compound	space group	case	method	remark	result
alpha-quartz SiO$_2$	-	Hf$_{\mathrm{Si}}$-Na$_{\mathrm{i}}$ pair, charge state 0, total spin 1/2, approximate point group C1	DD-PBE0 on HSE06 geometries	this charge is never the stable one	total spin population on the Hf atoms 0.61 electrons; total spin population on the Na atoms 0.01 electrons; total spin population on the O atoms 0.36 electrons; total spin population on the Si atoms 0.03 electrons
monoclinic HfO2	P21/c	S on O's site next to Sr on Hf's site, charge +1, spin 1/2, on the O site with 3 Hf at a mean 2.08 Å, about C1 symmetry, nucleus: O with 1 S at 1.66 Å, 2 Hf at 2.19 to 2.25 Å and 1 Sr at 2.46 Å, 1.66 Å from the atom with the most spin	hybrid DFT (HSE06)	this charge is never the stable one	¹⁷O isotropic hyperfine coupling constant -23.7 MHz; ¹⁷O anisotropic HFCC A$_{aniso}$ (A∥ = A$_{iso}$ + 2A_aniso) -24.9 MHz; eQV_zz/h at the ¹⁷O nucleus -8.06 MHz; η$_{EFG}$ 0.17; atomic spin population (Voronoi partitioning) 0.137 electrons; s-projected spin magnetization within the atom's PAW sphere 0.004 electrons
Mo	Im$\bar{3}$m, no. 229	random substitution of molybdenum by titanium, N$_{defects}$/N$_{sites}$ = 25.0/100	LDA on PBEsol geometries	-	electronic density of states at the Fermi energy, N(E$_F$) 0.73 states/(eV atom)
α-Al$_2$O$_3$	R$\bar{3}$c, no. 167	Hf$_{\mathrm{Al}}$-Hf$_{\mathrm{Al}}$ pair, charge +1, spin 1/2, about D3 symmetry, nucleus: O with 3 Al at 1.85 to 2.00 Å and 1 Hf at 2.01 Å, 2.01 Å from the atom with the most spin, mean of 6 alike	PBEsol on HSE06 geometries	the sign means little, as η is near 1	eQV_zz/h at the ¹⁷O nucleus 2.29 MHz